SrRhF6 [R-3m, #166] by TASK → N(E) within ~0.4 eV of EF 0.514 states/eV per atom, spin polarization P close to the Fermi level -92.65 %, highest spin magnetic moment among all atomic sites 0.690 μB